DFT results

amorphous In-Zn-O with In:Zn = 1:1, In atom (bonded to 5 O; 2.57 Å from the defect) at interstitial H (charge +1; as a hydroxyl; nearest metals In at 2.6 Å, In at 2.7 Å, In at 2.8 Å, Zn at 3.0 Å and In at 3.1 Å) by DFT (r2SCAN) (remark: not checked against measurements; a learned potential made the glass; without the cell's charged background, about 0.2 eV higher per unit of positive charge; with the core hole its sign may differ) => initial-state In 1s core-level shift (CLS) from the mean In binding energy in the defect-free film 0.60 eV, In 1s binding energy shift in the initial-state approximation, relative to the same atom without the defect 0.16 eV
amorphous In-Ga-Zn-O (In:Ga:Zn = 3:2:1), In atom (bonded to 5 O; to 6 O without the defect; 2.53 Å from the defect) at an O vacancy with two H 2.1 and 4.1 Å away (charge +2; as one H on metal and a hydroxyl; the missing O was bonded to 1 In and 2 Ga; the metals nearest to the vacant site are Ga at 2.4 Å, In at 2.5 Å, Ga at 2.6 Å, In at 3.2 Å and In at 3.3 Å) by DFT (r2SCAN) (remark: not checked against measurements; a learned potential made the glass; without the cell's charged background, about 0.2 eV higher per unit of positive charge; with the core hole its sign may differ) => initial-state In 1s core-level shift (CLS) from the mean In binding energy in the defect-free film 0.14 eV, In 1s binding energy shift in the initial-state approximation, relative to the same atom without the defect 0.23 eV
amorphous In-Ga-Zn-O (In:Ga:Zn = 5:1:3), In atom (with a share of the trapped electrons; neighbours O at 2.15, 2.18, 2.18 and 2.22 Å; nearest metal In at 2.90 Å; 1.77 Å from the defect) at an O vacancy holding one H (charge -1; as H on metal; the missing O was bonded to 4 In; nearest metals In at 1.7 Å, In at 1.8 Å, In at 2.2 Å, In at 2.4 Å and Zn at 3.2 Å) by DFT (r2SCAN) (remark: not checked against measurements; a learned potential made the glass; it may ionize in a larger cell; metals trap two of the electrons, and in HSE06 such forms are almost never as stable as charge +1; without the cell's charged background, about 0.2 eV higher per unit of positive charge; with the core hole its sign may differ) => initial-state In 1s core-level shift (CLS) from the mean In binding energy in the defect-free film 0.26 eV, In 1s binding energy shift in the initial-state approximation, relative to the same atom without the defect 0.28 eV
amorphous In-Ga-Zn-O (In:Ga:Zn = 2:3:1), In atom (bonded to 5 O; to 6 O without the defect; 3.63 Å from the defect) at interstitial H (charge -1; as H on metal; nearest metals In at 1.8 Å, In at 2.1 Å, Ga at 2.7 Å, Ga at 2.8 Å and In at 3.2 Å) by DFT (r2SCAN) (remark: not checked against measurements; a learned potential made the glass; the structure isn't a minimum in HSE06; usually not the lowest form at this charge; includes a lasting rearrangement of the glass; without the cell's charged background, about 0.2 eV higher per unit of positive charge; with the core hole its sign may differ) => initial-state In 1s core-level shift (CLS) from the mean In binding energy in the defect-free film -0.32 eV, In 1s binding energy shift in the initial-state approximation, relative to the same atom without the defect -0.06 eV
amorphous In-Zn oxide (In:Zn = 2:1), In atom (bonded to 5 O; 3.99 Å from the defect) at an O vacancy with one H 3.8 Å away (charge -1; as H on metal; the missing O was bonded to 3 In and 1 Zn; the metals nearest to the vacant site are Zn at 1.8 Å, In at 1.8 Å, In at 2.2 Å, Zn at 2.9 Å and In at 3.2 Å) by DFT (r2SCAN) (remark: not checked against measurements; a learned potential made the glass; it may ionize in a larger cell; metals trap two of the electrons, and in HSE06 such forms are almost never as stable as charge +1; without the cell's charged background, about 0.2 eV higher per unit of positive charge; with the core hole its sign may differ) => initial-state In 1s core-level shift (CLS) from the mean In binding energy in the defect-free film -0.16 eV, In 1s binding energy shift in the initial-state approximation, relative to the same atom without the defect 0.09 eV
amorphous-phase In2O3, In atom (bonded to 6 O; 2.63 Å from the defect) at interstitial H (charge +1; as a hydroxyl; nearest metals In at 2.6 Å, In at 2.6 Å, In at 2.6 Å, In at 2.7 Å and In at 2.8 Å) by DFT (r2SCAN) (remark: not checked against measurements; a learned potential made the glass; without the cell's charged background, about 0.2 eV higher per unit of positive charge; with the core hole its sign may differ) => initial-state In 1s core-level shift (CLS) from the mean In binding energy in the defect-free film 0.09 eV, In 1s binding energy shift in the initial-state approximation, relative to the same atom without the defect 0.11 eV
low-density amorphous InGaZnO4 (4.75 g/cm³), In atom (bonded to 5 O; 3.94 Å from the defect) at an O vacancy holding one H (charge -1; as H on metal; the missing O was bonded to 2 In, 1 Ga and 1 Zn; nearest metals In at 1.7 Å, Ga at 2.0 Å, In at 2.4 Å, Zn at 2.7 Å and Zn at 3.4 Å) by DFT (r2SCAN) (remark: not checked against measurements; a learned potential made the glass; it may ionize in a larger cell; metals trap two of the electrons, and in HSE06 such forms are almost never as stable as charge +1; without the cell's charged background, about 0.2 eV higher per unit of positive charge; with the core hole its sign may differ) => initial-state In 1s core-level shift (CLS) from the mean In binding energy in the defect-free film -0.34 eV, In 1s binding energy shift in the initial-state approximation, relative to the same atom without the defect 0.06 eV
amorphous In-Ga-O with In:Ga = 3:1, In atom (bonded to 5 O; 3.56 Å from the defect) at an O vacancy holding one H (charge +1; as H on metal; the missing O was bonded to 4 In; nearest metals In at 2.2 Å, In at 2.3 Å, In at 2.3 Å, In at 2.4 Å and In at 3.6 Å) by DFT (r2SCAN) (remark: not checked against measurements; a learned potential made the glass; without the cell's charged background, about 0.2 eV higher per unit of positive charge; with the core hole its sign may differ) => initial-state In 1s core-level shift (CLS) from the mean In binding energy in the defect-free film 0.46 eV, In 1s binding energy shift in the initial-state approximation, relative to the same atom without the defect 0.23 eV
amorphous In-Zn-O with In:Zn = 5:1, In atom (with a share of the trapped electrons; neighbours O at 2.13, 2.15, 2.34 and 2.54 Å; nearest metal In at 2.93 Å; 1.7 Å from the defect) at an O vacancy holding one H (charge -1; as H on metal; the missing O was bonded to 3 In; nearest metals In at 1.7 Å, In at 1.9 Å, In at 2.3 Å, Zn at 3.0 Å and In at 3.8 Å) by DFT (r2SCAN) (remark: not checked against measurements; a learned potential made the glass; it may ionize in a larger cell; metals trap two of the electrons, and in HSE06 such forms are almost never as stable as charge +1; without the cell's charged background, about 0.2 eV higher per unit of positive charge; with the core hole its sign may differ) => initial-state In 1s core-level shift (CLS) from the mean In binding energy in the defect-free film 0.20 eV, In 1s binding energy shift in the initial-state approximation, relative to the same atom without the defect 0.01 eV
amorphous In-Ga oxide (In:Ga = 2:1), In atom (neighbours O at 2.14, 2.17, 2.17, 2.22 and 2.38 Å; H at 1.89 Å; nearest metal Ga at 3.13 Å; 1.89 Å from the defect) at interstitial H (charge -1; as H on metal; nearest metals In at 1.9 Å, In at 2.3 Å, Ga at 3.0 Å, Ga at 3.1 Å and In at 3.2 Å) by DFT (r2SCAN) (remark: not checked against measurements; a learned potential made the glass; usually not the lowest form at this charge; without the cell's charged background, about 0.2 eV higher per unit of positive charge; with the core hole its sign may differ) => initial-state In 1s core-level shift (CLS) from the mean In binding energy in the defect-free film -0.31 eV, In 1s binding energy shift in the initial-state approximation, relative to the same atom without the defect -0.27 eV